crystal & system & functional & remark & result \\
\hline
clean Ru(0001) & C atom (in C12H10Mo; bonded to H, 2 C and Mo; one of 7 alike) of reacted Mo(C6H6)2 (split into C12H10Mo (on Ru) and 2 × H (on Ru)), 0.99 nm⁻² coverage & r²SCAN+rVV10 & other products may be lower & C–H bond length 1.08 Å; minimum bond distance r$_{min}$(C–C) 1.42 Å; longest C–C bond length 1.43 Å; C–Mo bond length 2.23 Å; z − z(top heavy atom of the adsorbate-free surface) 3.7 Å \\
hydroxylated m-HfO$_2$(-111) slab with 2.3 singly coordinated and 2.3 bridge-bonded OH groups per nm² of surface & C atom (in C3H9Si; bonded to 3 H and Si; one of 3 alike) of reacted SiMe3(OMe) (split into C3H9Si (on O) and CH3O (on Hf)), 0.76 nm⁻² coverage & r²SCAN+rVV10 & other products may be lower & C–H bond length 1.09 Å; C–Si bond length 1.86 Å; z − z(top heavy atom of the adsorbate-free surface) 1.8 Å \\
4H-SiC & nearest-neighbor C$_{Si}$–H$_{i}$ pair, 4H polytype, charge state -1, point group Cs & r²SCAN & - & length of the defect's C-H bond 1.101 Å; net μ$_{spin}$ 0 μ_B \\
hydroxylated α-Al2O3(0001), with 15.3 bridging OH per nm² & C atom (bonded to 3 H and C; one of 2 alike) of intact adsorbed AlMe2(OiPr), coverage 0.73 per nm² & r²SCAN+rVV10 & - & C–H bond length 1.09 Å; length of the C–C bond 1.52 Å; z − z(top heavy atom of the adsorbate-free surface) 3.5 Å \\